DFT results

r2SCAN meta-GGA run on theta-Al2O3 (space group C2/m), under uniaxial strain of -0.5% in the [010] direction finished: ΔE vs. the undeformed cell = 0.275 meV atom⁻¹, uniaxial normal stress (compression negative) = -1.893 GPa
r2SCAN meta-GGA run on BaWSe4 (space group I41/amd), +2% biaxial strain in the (001) plane finished: ΔE vs. the undeformed cell = 3.237 meV atom⁻¹, ⟨σ∥⟩ (tension positive) = 0.659 GPa
AM05 run on hexagonal InN, under uniaxial strain of -0.8% in the [11-20] direction finished: ΔE vs. the undeformed cell = 0.465 meV atom⁻¹, uniaxial normal stress (compression negative) = -1.184 GPa
HSE06 hybrid DFT run on Hg4Se3Te (space group R3m), ε_biax = +2.4% in the (11-20) plane, all other strains zero finished: ΔE vs. the undeformed cell = 11.37 meV atom⁻¹, ⟨σ∥⟩ (tension positive) = 2.352 GPa
r2SCAN meta-GGA run on RbTlCuAuI4 (space group C2), under uniaxial strain of +1% in the [100] direction finished: ΔE vs. the undeformed cell = 0.240 meV atom⁻¹, uniaxial normal stress (compression negative) = 0.192 GPa
EAM (force field) run on TaNi (space group P4/nmm), (001) biaxial strain, ε = -0.75% finished: ΔE vs. the undeformed cell = 0.409 meV atom⁻¹, ⟨σ∥⟩ (tension positive) = -0.629 GPa
r2SCAN meta-GGA run on kesterite-type Cu2ZnGeS4, (100) biaxial strain, ε = +3% finished: ΔE vs. the undeformed cell = 10.16 meV atom⁻¹, ⟨σ∥⟩ (tension positive) = 2.869 GPa
vdW-DF-C09 run on CuAlS2 (space group P6_3/mmc), under uniaxial strain of -1.2% in the [11-20] direction finished: ΔE vs. the undeformed cell = 0.870 meV atom⁻¹, uniaxial normal stress (compression negative) = -1.292 GPa
PET-MAD-S 1.6 (machine-learned potential) run on Cs2MgI2Cl2 (space group I4/mmm), under uniaxial strain of -2.25% in the [100] direction finished: ΔE vs. the undeformed cell = 1.375 meV atom⁻¹, uniaxial normal stress (compression negative) = -0.539 GPa
DFT (PBEsol) run on ThTlInF6 (space group P-6), ε_biax = +3% in the (0001) plane, all other strains zero finished: ΔE vs. the undeformed cell = 9.759 meV atom⁻¹, ⟨σ∥⟩ (tension positive) = 2.821 GPa
DFT (PBEsol) run on BaSnF6 (space group Fm-3m), +1.6% biaxial strain in the (001) plane finished: ΔE vs. the undeformed cell = 4.093 meV atom⁻¹, ⟨σ∥⟩ (tension positive) = 1.650 GPa
r2SCAN meta-GGA run on HfZrGe2O8 (space group I-4m2), (100) biaxial strain, ε = +3% finished: ΔE vs. the undeformed cell = 29.72 meV atom⁻¹, ⟨σ∥⟩ (tension positive) = 12.76 GPa